{"formula": "GeO2/Ge(001) interface", "case": "O vacancy (charge 0; 3.5 Å into the amorphous GeO2 from the interface; nearest its centre are Ge at 1.4 Å, Ge at 1.4 Å and O at 2.6 Å) in a stack", "xc": "PBEsol on HSE06 geometries", "remark": "atoms' shifts narrowly missed their lab check; one small model of the interface", "initial-state shift in the 1s binding energy of one oxygen atom caused by the defect centered 3.8 Å away [eV]": -0.03, "initial-state shift in the 2p binding energy of one germanium atom caused by the defect centered 4.1 Å away [eV]": -0.03, "initial-state shift in the 2p binding energy of one germanium atom caused by the defect centered 4.2 Å away [eV]": 0.04}